- Hf2NbSe3Te3 (P3m1): SevenNet-l3i5 (machine-learned potential) (remark: doubtful: it includes the strain energy of another functional's geometry) E_f -0.90 eV atom⁻¹
- CaSn2Bi2 (R-3m): PET-OMAD-S (machine-learned potential) E_f -0.31 eV atom⁻¹
- Ru4Ni5 (I4/mmm), same cell size and shape as Fe4Ni5: r2SCAN elastic stiffness c33 537.6 GPa, elastic stiffness c44 216.8 GPa, Hill-averaged Poisson ratio 0.314, longitudinal sound velocity vl (polycrystalline) 7.011 km/s, isotropic aggregate VS 3.654 km/s, Debye temperature from elastic constants 544.5 K
- ZrO2 (zirconium(IV) oxide) (P3_121): r2SCAN a-axis length 6.212 Å, unit-cell parameter c 6.821 Å, crystal density 2.692 g/cm^3, average distance from each atom to its closest neighbor 1.961 Å, d_min(Zr–any atom) 1.961 Å [experiment: ZrO2 (phase not stated): density = 6.1 g/cm³ (ceramic, approximate value)]
- Mg2RhAl (P6_3/mmc): r2SCAN elastic stiffness c33 98.23 GPa, elastic stiffness c44 43.03 GPa, Hill-averaged Poisson ratio 0.308, longitudinal sound velocity vl (polycrystalline) 5.738 km/s, isotropic aggregate VS 3.021 km/s, Debye temperature from elastic constants 387.3 K
- Ga3As2Sb (P-3m1): OFR2 D(E) averaged from about 0.2 eV below to about 0.2 eV above EF 0.407 states/eV per atom
- CuAl3P2S2 (P-4m2), on the lattice of CuAl3P2Se2: SCAN+rVV10 computed band-gap energy 1.49 eV
- ZrTaHf6 (Amm2): HSEsol D(E) averaged from about 0.2 eV below to about 0.2 eV above EF 0.635 states/eV per atom
- Mg4La4CdAg3In4 (P-43m): PBEsol E_f -0.38 eV atom⁻¹
- Cd5HgS3Te3 (Cm): AM05+U computed band-gap energy 0.24 eV
- CSi4 (Imm2), +1.5% isotropic strain within the (001) plane: PBEsol elastic strain energy 4.273 meV atom⁻¹, average in-plane normal stress (+ tensile, − compressive) 2.966 GPa
- CoPdTi2 (Pm): PBEsol crystal density 7.678 g/cm^3, average distance from each atom to its closest neighbor 2.475 Å, a-axis length 2.842 Å, cell parameter along the b axis 4.199 Å, unit-cell parameter c 4.804 Å, interaxial angle β in the conventional cell 99.91 degrees
- RuCu3Al3 (R3m), -1% uniaxial strain along [11-20]: PET-MAD-S 1.6 (machine-learned potential) elastic strain energy 0.524 meV atom⁻¹, uniaxial stress σ (positive in tension) -1.286 GPa
- Rh3GaC (Pm-3m): r2SCAN E_f -0.15 eV atom⁻¹
- Sn2GeSe3 (C2/c): MS1 (remark: doubtful: it includes the strain energy of another functional's geometry) E_f -0.27 eV atom⁻¹
- TaFe6Ga (P4/mmm), -3% uniaxial strain parallel to [001]: PBEsol volume per atom 11.9 Å³ per atom
- C40 chromium disilicide (P6_222), +0.75% isotropic strain within the (0001) plane: PET-MAD-S 1.6 (machine-learned potential) elastic strain energy 1.542 meV atom⁻¹, average in-plane normal stress (+ tensile, − compressive) 2.804 GPa
- CdSe (Fm-3m), +1.5% uniaxial strain along [001]: MACE-MPA-0 (machine-learned potential) elastic strain energy 1.142 meV atom⁻¹, uniaxial stress σ (positive in tension) 0.997 GPa
- Ca3N2 (tricalcium dinitride) (C2/m): r2SCAN a-axis length 14.91 Å, cell parameter along the b axis 3.787 Å, unit-cell parameter c 9.321 Å, crystal density 2.853 g/cm^3, average distance from each atom to its closest neighbor 2.388 Å, interaxial angle β in the conventional cell 100.5 degrees [experiment: Ca3N2 (Ia-3): density = 2.6 g/cm³ (298 K)]
- Ne (neon) (Im-3m), (001) plane strained biaxially by +3%, remaining dimensions unchanged: r²SCAN+D3(BJ) average in-plane normal stress (+ tensile, − compressive) 0.182 GPa
- MnCo2Pd (P3m1): r2SCAN E_f 0.01 eV atom⁻¹
- CuAg3V4O12 (Immm): PBEsol a-axis length 7.338 Å, cell parameter along the b axis 7.340 Å, unit-cell parameter c 7.393 Å, crystal density 6.529 g/cm^3, average distance from each atom to its closest neighbor 1.963 Å, minimum first-shell coordination distance d_min of Cu 1.993 Å
- Ta3Ni (Pm-3n): PBEsol volume per atom 16.0 Å³ per atom
- ScGa2AlN4 (Pmm2): PBE0 onset energy of strong light absorption (abs. coeff. 10/μm) 5.265 eV, reflectance (589 nm) 14.39 %, refractive index n (λ = 589 nm) 2.223, extinction coefficient k at 589 nm 0.000, refractive index n (λ = 193 nm) 3.259, extinction coefficient k at 193 nm 0.760
- TeO2 (Fdd2): PBEsol a-axis length 7.669 Å, cell parameter along the b axis 10.56 Å, unit-cell parameter c 4.564 Å, crystal density 5.736 g/cm^3, average distance from each atom to its closest neighbor 1.914 Å [experiment: TeO2 (paratellurite, P41212): density = 6 g/cm³ (293 K)]
- Cs3RbRhO4 (Cm), shear strain of +3.6% between the [010] and [100] directions: M08-HX largest local magnetic moment (spin contribution) 1.929 Bohr magnetons
- AgSbSn (R-3m): AM05 (remark: doubtful) D(E) averaged from about 0.2 eV below to about 0.2 eV above EF 0.290 states/eV per atom
- SrAuAl2Ge (I4mm), at 1.5 GPa: PBEsol volume per atom 20.1 Å³ per atom
- HfZr2S5Te (P1), ordered, space group P1, 67% unlike pairs: PET-OMat-S+D3(BJ) (machine-learned potential) volume per atom 23.3 Å³ per atom
- Mg3S2Se (P-4m2): GLLB-SC computed band-gap energy 5.46 eV
- Cu2HgSnS4 (Aem2): r2SCAN E_f -0.32 eV atom⁻¹
- α-silver antimony disulfide (C2/c), (100) plane strained biaxially by +2.4%, remaining dimensions unchanged: r²SCAN+rVV10 computed smallest direct gap 1.776 eV [experiment: unstrained AgSbS2 (miargyrite, C2/c): band gap = 1.7 eV]